Calculated properties

La6Sb3As2Te in C2/m, #12 | r2SCAN+SOC | average DOS within approximately ±0.4 eV of the Fermi level 0.251 states/eV per atom